## Be3Mn4Si3O12S [P-43n, No. 218]
PBEsol results
remark: not the ground state
ν_H: 0.342
longitudinal sound velocity v_l (polycrystalline): 7.431 km s⁻¹
polycrystalline transverse sound velocity: 3.641 km s⁻¹
Θ_D (elastic): 528.9 K

## Ta2NbW4 [Cm], neutral W vacancy (site 3 of 4), 28-atom cell, from the pure elements
PBEsol results
formation energy: 4.1 eV

## Fe5Co6Al, (001)-oriented film, about 12 Å thick ({110} on the underlying cubic axes)
PBEsol results
magnetic moment: 1.9 μ_B/atom

## MgCd8 [I4/mmm, No. 139]
HISS results
density of states within about 0.4 eV of the Fermi energy: 0.312 states/eV per atom

## Au3Ag [I4/mmm]
r2SCAN results
density of states within about 0.4 eV of the Fermi energy: 0.256 states/eV per atom

## CsLuTe2 [P6_3/mmc, No. 194]
PET-OMat-S (machine-learned potential) results
remark: without LO-TO splitting
top zone-centre optical mode: 148 cm-1

## Pb3SeTe2 [Pmmn, No. 59]
HSE06 results
formation enthalpy: -0.5 eV/atom

## Sn3GeSi10 [Cm]
r2SCAN results
cell parameter a: 13.34 Å
lattice parameter b: 4.002 Å
cell parameter along the c axis: 12.11 Å

## BeZn2Te3(100) [Imm2, No. 44], 8.4 Å film
HSE06 results
specific surface energy: 0.3 J/m²

## Hf2FeIr [P4/mmm, No. 123]
r2SCAN results
density of states within about 0.4 eV of the Fermi energy: 0.566 states/eV per atom
spin polarisation near the Fermi level: 14.65 %
highest spin moment of any atom: 1.618 Bohr magnetons

## LiNbO3-type ZnTiO3 [R3c, No. 161], Re_Ti defect, 1 in 8
r2SCAN+rVV10 results
substitution energy: 6.0 eV

## Cu2Al3 [P-3m1, No. 164], Ge_Cu defect, 1 in 12
PET-MAD-S 1.6 (machine-learned potential) results
substitution energy: 1.9 eV